Computed values

H-covered Si(001)-2×1, reaction SiHCl(g) + H* → SiH2Cl* (insertion in a surface bond) at a surface Ge atom next to Si, surface supercell of 2.36 nm² by HSE06-D3(BJ)//r²SCAN+rVV10 (remark: not checked against measurements) -> binding energy before reaction (negative if bound) -1.08 eV, energy of reaction, from isolated reactants to product -2.75 eV
amorphous SiO2 with 4.1 F/nm², ligand transfer F* + SiCl2(CH3)2 → Cl* + SiFCl(CH3)2, which hands Cl to a top Si atom (originally bonded to 3 O and 1 F), cell area 1.45 nm² by ωB97M-V//r²SCAN+rVV10 with a CCSD(T) cluster correction (remark: not checked against measurements; one patch of a glass that a learned potential made) -> initial-state adsorption energy E_ads (negative values indicate binding) -0.58 eV, reaction energy from the separated reactants to the separated products 0.12 eV, final-state energy before desorption, relative to the separated reactants -0.13 eV, desorption energy of the volatile product 0.26 eV
(2×1)-reconstructed Si(100) carrying one H on every dimer atom, etch step H2O2(g) → H2O (near the surface, with no covalent bond to it) + O (on its neighbour Si and the site's own Si), with the surface's Si-Si (the named bond) parted (the first reaction of H2O2 near the Si-Si back bond of (*Si)2(*SiH)SiF), cell area 1.18 nm² by RPBE//r²SCAN+rVV10 (remark: not checked against measurements) -> initial-state adsorption energy E_ads (negative values indicate binding) 0.10 eV, reaction energy referenced to the separated reactants -4.25 eV
fluorinated α-Al2O3(0001), with 15.3 F per nm², ligand transfer F* + AlCl(CH3)2 → Cl* + AlF(CH3)2, which hands Cl to a top Al atom (originally bonded to 3 O and 3 F; already with 1 Cl in place of as many F), 1.37 nm² cell by r²SCAN+rVV10 (remark: not checked against measurements) -> initial-state adsorption energy E_ads (negative values indicate binding) -0.41 eV, reaction energy with the surface in its lowest-energy configuration found, separated reactants to separated products 1.12 eV
GaN(0001) surface with spectator H adatoms away from the reaction site, reaction SiH4(g) + NH2* → NH(SiH3)* + H2(g) (exchange with a surface group; the two bonds swap partners) at a surface Ga atom, H on 3 of every 4 surface atoms, including a neighbouring Ga, 1.05 nm² slab cell by RPBE//r²SCAN+rVV10 (remark: not checked against measurements; the surface rearranged as it relaxed) -> binding energy before reaction (negative if bound) 0.04 eV, reaction energy from separated reactants to separated products -0.06 eV, product-complex energy relative to the separated reactants (products adsorbed, not yet desorbed) -0.02 eV, desorption energy of the gas-phase product -0.03 eV
clean mixed-dimer InP(001)-(2×4) surface, reaction Si2H6(g) → SiH3* + SiH3* (dissociative adsorption; SiH3 goes to the P atom and SiH3 to the In atom) at the two atoms of one dimer (bare In and bare P), surface supercell of 2.77 nm² by r²SCAN+rVV10 (remark: not checked against measurements) -> binding energy before reaction (negative if bound) -0.34 eV, energy of reaction, from isolated reactants to product -0.05 eV
bare Ru(0001) surface, reaction BH3 → BH2* + H* (dissociative adsorption), surface supercell of 1.01 nm² by RPBE//r²SCAN+rVV10 (remark: not checked against measurements) -> binding energy before reaction (negative if bound) -2.31 eV, energy of reaction, from isolated reactants to product -2.17 eV
β-Si3N4(0001) (clean surface), etch step *NH + HCl(g) → Cl (on 1 Si) + *NH-H (HCl splitting its H-Cl bond; once the site has reacted with 1 HCl), in-plane cell area of 1.50 nm² by HSE06-D3(BJ)//r²SCAN+rVV10 (remark: not checked against measurements; the surface is metastable, as it has a lower form) -> binding energy of the reactant to the surface (negative if bound) -0.80 eV, ΔE_rxn from isolated reactants to product -2.15 eV
H-covered Ge(111) with one adatom bound to each topmost Ge, etch step (*Ge)SiHF2 + HCl(g) → *GeH + SiHClF2(g) (HCl breaking the last Si-Ge back bond), in-plane cell area of 1.25 nm² by rev-vdW-DF2//r²SCAN+rVV10 (remark: not checked against measurements) -> binding energy of the reactant to the surface (negative if bound) -0.19 eV, reaction energy from separated reactants to separated products -0.62 eV, adsorbed product complex energy with respect to the isolated reactants -0.80 eV, desorption energy E_des of the volatile product 0.18 eV
hydroxylated rutile-SnO2(110) carrying 4.7 terminal OH nm⁻² and 4.7 bridging OH nm⁻², reaction O-H* + MoO2Cl2 → O-MoO2Cl* + HCl (first ligand exchange), surface supercell of 1.29 nm² by HSE06-D3(BJ)//r²SCAN+rVV10 (remark: not checked against measurements; sensitive to the slab's thickness) -> binding energy before reaction (negative if bound) -1.14 eV, reaction energy from separated reactants to separated products -0.39 eV, energy of reaction from isolated reactants to isolated products, at the best site identified -0.50 eV, product-complex energy relative to the separated reactants (products adsorbed, not yet desorbed) -0.49 eV, desorption energy of the gas-phase product 0.10 eV
InF3(01-12), ligand transfer F* + BCl3 → Cl* + BFCl2, which hands Cl to a top In atom (originally bonded to 6 F), 1.17 nm² cell by HSE06-D3(BJ)//r²SCAN+rVV10 (remark: not checked against measurements) -> initial-state adsorption energy E_ads (negative values indicate binding) -1.17 eV, reaction energy from the separated reactants to the separated products -0.98 eV, final-state energy before desorption, relative to the separated reactants -1.27 eV, desorption energy of the volatile product 0.28 eV
hydroxylated m-HfO2(-111) (2.3 terminal OH nm⁻², 2.3 bridging OH nm⁻²), reaction O-H* + SiMe3(OEt) → O-SiMe3* + EtOH (first ligand exchange), surface supercell of 1.31 nm² by r²SCAN+rVV10 (remark: not checked against measurements) -> binding energy before reaction (negative if bound) -1.28 eV, energy of reaction from isolated reactants to isolated products, at the best site identified -0.53 eV
F-terminated wurtzite ZnO(10-10) with 11.9 F/nm², ligand transfer F* + SiCl3(CH3) → Cl* + SiFCl2(CH3), which hands Cl to a top Zn atom (originally bonded to 4 F and 1 O), cell area 1.34 nm² by HSE06-D3(BJ)//r²SCAN+rVV10 (remark: not checked against measurements; the surface is metastable, as it has a lower form) -> initial-state adsorption energy E_ads (negative values indicate binding) -0.61 eV, reaction energy from the separated reactants to the separated products -1.06 eV, final-state energy before desorption, relative to the separated reactants -0.99 eV, desorption energy of the volatile product -0.07 eV
Mo(110), with half a layer of O in threefold hollows (2×1), etch step *Mo + *OH + HF(g) → *Mo-F + H2O(g) (HF turning OH into H2O; once the site has reacted with 1 HF), 1.12 nm² cell by RPBE//r²SCAN+rVV10 (remark: not checked against measurements) -> initial-state adsorption energy E_ads (negative values indicate binding) -0.26 eV, reaction energy from the separated reactants to the separated products 0.26 eV, energy of reaction at the most favorable site found, from isolated reactants to desorbed products -0.04 eV, final-state energy before desorption, relative to the separated reactants 0.19 eV
4H-polytype SiC(11-20) otherwise covered by H, reaction C3H8(g) → CH(CH3)2* + H* (dissociative adsorption; CH(CH3)2 goes to the Si atom and H to the C atom) at two bonded surface atoms (bare Si and bare C), surface supercell of 1.07 nm² by r²SCAN+rVV10 (remark: not checked against measurements) -> binding energy before reaction (negative if bound) -0.42 eV, energy of reaction, from isolated reactants to product -2.39 eV
5-coordinated surface site of GaF3 (01-12), ligand transfer F* + SiHCl(CH3)2 → Cl* + SiHF(CH3)2, which hands Cl to a top Ga atom (originally bonded to 5 F), cell area 2.01 nm² by r²SCAN+rVV10 (remark: not checked against measurements) -> initial-state adsorption energy E_ads (negative values indicate binding) -1.17 eV, final-state energy before desorption, relative to the separated reactants -1.40 eV